Calculated properties

Within r2SCAN, Li2LuBO4 (space group I-42m) is found to have a net moment of 0.00 μB/atom.

Cu2HgAlS4 (space group I-42m) was studied in r2SCAN, where its net moment equals 0.00 μB/atom.

NaCuZrS3 (space group Pnma) was studied in r2SCAN, where its net moment equals 0.00 μB/atom.

Within r2SCAN+rVV10, Ag2TeS3 (space group P-1) is found to have a net moment of 0.00 μB/atom.

Gd4NH4 (space group P-3m1) was studied in r2SCAN, where its net moment equals 0.00 μB/atom.

Within r2SCAN+rVV10, PtSnI8 (space group C2) is found to have a net moment of 0.00 μB/atom.

Within PBE, Tl2ZrS3 (space group P2_1/m) is found to have a net moment of 0.00 μB/atom.

Within PBE, CoAl2CrO6 (space group Cm) is found to have a net moment of 0.00 μB/atom.

Within r2SCAN+rVV10, PtSeS (space group P3m1) is found to have a net moment of 0.00 μB/atom.

Within r2SCAN, Ca5Ti2N10 (space group I4/mmm) is found to have a net moment of 0.12 μB/atom.

Ba2As (space group Pnma) was studied in r2SCAN+rVV10, where its net moment equals 0.32 μB/atom.

Within PBE, SmTmO3 (space group Pnma) (remark: 4f moments left out) is found to have a net moment of 0.00 μB/atom.